According to MS2, AlPd₂Ta (P4/mmm) (-1% equibiaxial strain in (001)) has an electronic DOS in a window of about ±0.2 eV centered on the Fermi energy of 0.626 states/eV per atom and a Fermi velocity averaged over the Fermi surface of 5.019 10⁵ m/s.

At the MN15-L level, VWN (P31m) shows an electronic DOS in a window of about ±0.2 eV centered on the Fermi energy of 0.654 states/eV per atom.

According to vdW-DF3-opt2, SnVZr (P4/nmm) (in the ZrTiSn lattice) has an electronic DOS in a window of about ±0.2 eV centered on the Fermi energy of 0.664 states/eV per atom.

At the r²SCAN+rVV10 level, NiPS (P3m1) shows an electronic DOS in a window of about ±0.2 eV centered on the Fermi energy of 0.357 states/eV per atom and a Fermi velocity averaged over the Fermi surface of 6.678 10⁵ m/s.

According to rev-vdW-DF2, CuRu₄Ta₃ (Pmmm) (+4.5% axial strain along [001] at fixed cross-section) has an electronic DOS in a window of about ±0.2 eV centered on the Fermi energy of 0.352 states/eV per atom.

At the optB88-vdW level, ordered Ta₀.₅Nb₀.₅C (R3m) shows an electronic DOS in a window of about ±0.2 eV centered on the Fermi energy of 0.098 states/eV per atom.

According to SCAN, ZrV4Mo3 (P4/mmm) has an electronic DOS in a window of about ±0.2 eV centered on the Fermi energy of 1.153 states/eV per atom.

According to PBEsol+SOC, CaIrPtO6 (P312) has an electronic DOS in a window of about ±0.2 eV centered on the Fermi energy of 0.401 states/eV per atom, a maximum local spin moment of 0.880 μ_B and a magnitude of the largest atomic orbital magnetic moment of 0.040 μ_B.

According to DFT-HSE06, V₂W₂Si₃Ge (Pm) has an electronic DOS in a window of about ±0.2 eV centered on the Fermi energy of 0.454 states/eV per atom.

According to MS2, SrAgIn2Ge (I4mm) has an electronic DOS in a window of about ±0.2 eV centered on the Fermi energy of 0.250 states/eV per atom.

At the AM05 level, Hf3Sn (Pm-3m) shows an electronic DOS in a window of about ±0.2 eV centered on the Fermi energy of 0.995 states/eV per atom and a Fermi velocity averaged over the Fermi surface of 3.096 10⁵ m/s.

According to DFT (LDA), GaRbH (R-3m) (in the KGaH lattice) has an electronic DOS in a window of about ±0.2 eV centered on the Fermi energy of 0.049 states/eV per atom.

According to SCAN, Rh₆Hf₂C (Fm-3m) has an electronic DOS in a window of about ±0.2 eV centered on the Fermi energy of 0.633 states/eV per atom.

According to LDA (VWN), α-WC (-1.5% equibiaxial strain in (11-20)) has an electronic DOS in a window of about ±0.2 eV centered on the Fermi energy of 0.156 states/eV per atom and a Fermi velocity averaged over the Fermi surface of 5.472 10⁵ m/s.

According to MS2, Al5Si (Cmmm) has an electronic DOS in a window of about ±0.2 eV centered on the Fermi energy of 0.386 states/eV per atom.

At the r²SCAN+SOC level, Pd₃Cu (I4/mmm) shows an electronic DOS in a window of about ±0.2 eV centered on the Fermi energy of 1.266 states/eV per atom and a Fermi velocity averaged over the Fermi surface of 2.473 10⁵ m/s.

At the TM level, InCu₂Rh (P4/mmm) (+1.2% uniaxial strain parallel to [001]) shows an electronic DOS in a window of about ±0.2 eV centered on the Fermi energy of 0.244 states/eV per atom, a Fermi velocity averaged over the Fermi surface of 6.725 10⁵ m/s, a ΔE vs. the undeformed cell of 0.421 meV per atom and a σ_uniaxial (tensile > 0) of 1.639 GPa.

According to r²SCAN+SOC, CdAuRhY (Pmmm) has an electronic DOS in a window of about ±0.2 eV centered on the Fermi energy of 0.567 states/eV per atom and a Fermi velocity averaged over the Fermi surface of 5.083 10⁵ m/s.

At the BEEF-vdW level, Pt₂ZrS₂Te₄ (P3m1) (+1.5% equibiaxial strain in (0001)) shows an electronic DOS in a window of about ±0.2 eV centered on the Fermi energy of 0.452 states/eV per atom, a ΔE vs. the undeformed cell of 2.981 meV per atom and a mean in-plane stress σ_∥ (positive = tensile) of 1.169 GPa.

According to M11-L, CaNiLiGa (R3m) has an electronic DOS in a window of about ±0.2 eV centered on the Fermi energy of 0.657 states/eV per atom.

At the DFT (LDA) level, Al₂CuNiPt₂Ti₂ (P-4m2) (at 10 gigapascals) shows an electronic DOS in a window of about ±0.2 eV centered on the Fermi energy of 0.620 states/eV per atom.

According to MN15-L, Au₅MgAs (P4/mmm) (in the MgPt₅As lattice) (remark: doubtful) has an electronic DOS in a window of about ±0.2 eV centered on the Fermi energy of 0.249 states/eV per atom.

At the r²SCAN+SOC level, SrMgAu2 (P4/mmm) (on the lattice of CaMgAu2) shows an electronic DOS in a window of about ±0.2 eV centered on the Fermi energy of 0.433 states/eV per atom.

At the r²SCAN+SOC level, AlLu (Pm-3m) shows an electronic DOS in a window of about ±0.2 eV centered on the Fermi energy of 0.366 states/eV per atom and a Fermi velocity averaged over the Fermi surface of 6.869 10⁵ m/s.

At the revTPSS level, Sb₃GaS₄Te₂ (Cm) shows an electronic DOS in a window of about ±0.2 eV centered on the Fermi energy of 0.283 states/eV per atom.

At the DFT-HSE06 level, BaGe₂ (I4₁/amd) (in the BaSi₂ lattice) shows an electronic DOS in a window of about ±0.2 eV centered on the Fermi energy of 0.287 states/eV per atom.

According to DFT-PBEsol, PdAu2Zn2 (R-3m) (-1% biaxial strain in the (0001) plane) has an electronic DOS in a window of about ±0.2 eV centered on the Fermi energy of 0.210 states/eV per atom, a ΔE vs. the undeformed cell of 2.438 meV per atom and a mean in-plane stress σ_∥ (positive = tensile) of -2.618 GPa.

At the DFT-r2SCAN level, Al₄Co₅Ge (P4/mmm) shows an electronic DOS in a window of about ±0.2 eV centered on the Fermi energy of 0.338 states/eV per atom, a spin polarization P close to the Fermi level of 32.90 % and a maximum local spin moment of 0.756 μ_B.

According to DFT-r2SCAN, ZnCo₂ScGe₂ (P-3m1) has an electronic DOS in a window of about ±0.2 eV centered on the Fermi energy of 0.558 states/eV per atom, a free-carrier plasma energy averaged over all directions of 4.176 eV, a Drude plasma frequency for light polarized in the basal plane of 4.582 eV, a c-axis Drude plasma frequency of 3.216 eV, a ρ × λ (directional average) of 12.68 10⁻¹⁶ Ω m² and a basal-plane ρλ of 10.84 10⁻¹⁶ Ω m².

According to DFT-PBEsol, SnZrYC (P-3m1) has an electronic DOS in a window of about ±0.2 eV centered on the Fermi energy of 0.394 states/eV per atom, a Voigt–Reuss–Hill shear modulus of 67.34 GPa, an E_VRH of 167.1 GPa, a C11 of 197.7 GPa, a C12 of 63.62 GPa and a C13 of 60.67 GPa.

At the DFT-r2SCAN level, Ga (Cmcm) shows an electronic DOS in a window of about ±0.2 eV centered on the Fermi energy of 0.327 states/eV per atom and a Fermi velocity averaged over the Fermi surface of 14.55 10⁵ m/s.

At the DFT-PBEsol level, ordered CuGa₀.₅Al₀.₅ (C2/m) shows an electronic DOS in a window of about ±0.2 eV centered on the Fermi energy of 0.316 states/eV per atom and a Fermi velocity averaged over the Fermi surface of 8.794 10⁵ m/s.